Computed values

Calculations on SiC (silicon carbide) (space group F-43m) (stretched equally in all directions within (110), thickness unconstrained) with r²SCAN yield a length of the most stretched Si–C bond at 22% biaxial strain of 2.394 Å.